DFT results

Calculations on FeSi2 [Cmce] with DFT (PBEsol) yield a net magnetic moment of 0.00 μB per atom.